1. Y3O2(SeO3)2Cl in Pnma, 600 K: DFT-r2SCAN frequency below which heat is carried (50%) 53 cm-1, frequency below which heat is carried (90%) 348 cm-1
2. InO(OH) in Pmn21, at 600 K: DFT-r2SCAN frequency below which heat is carried (50%) 75 cm-1, frequency below which heat is carried (90%) 173 cm-1
3. Sr6Co5O15 in C2, 600 K: r2SCAN+U frequency below which heat is carried (50%) 78 cm-1, frequency below which heat is carried (90%) 357 cm-1
4. SrHI (strontium hydride iodide) in P4/nmm, 300 K: r2SCAN+rVV10 frequency below which heat is carried (50%) 50 cm-1, frequency below which heat is carried (90%) 94 cm-1
5. TlFeSe2 in C2/m, at 300 K: r2SCAN+rVV10 frequency below which heat is carried (50%) 98 cm-1, frequency below which heat is carried (90%) 262 cm-1
6. Cs4ZrO4 in P21/c, 300 K: r2SCAN+rVV10 frequency below which heat is carried (50%) 26 cm-1, frequency below which heat is carried (90%) 258 cm-1
7. Sr6YAl(BO3)6 in R-3, at 300 K: DFT-r2SCAN frequency below which heat is carried (50%) 57 cm-1, frequency below which heat is carried (90%) 145 cm-1
8. B8 aluminum arsenide, 300 K: DFT-r2SCAN frequency below which heat is carried (50%) 96 cm-1, frequency below which heat is carried (90%) 219 cm-1
9. Na5PaS5 in C2/m, at 600 K: DFT-r2SCAN frequency below which heat is carried (50%) 41 cm-1, frequency below which heat is carried (90%) 137 cm-1
10. wurtzite-stannite Ag2ZnSiS4, 300 K: DFT-r2SCAN frequency below which heat is carried (50%) 27 cm-1, frequency below which heat is carried (90%) 99 cm-1
11. Rb2In2As2O in C2/m, 300 K: r2SCAN+rVV10 frequency below which heat is carried (50%) 40 cm-1, frequency below which heat is carried (90%) 103 cm-1
12. Co2AlSi2 in P-3m1, 600 K: DFT-r2SCAN frequency below which heat is carried (50%) 109 cm-1, frequency below which heat is carried (90%) 227 cm-1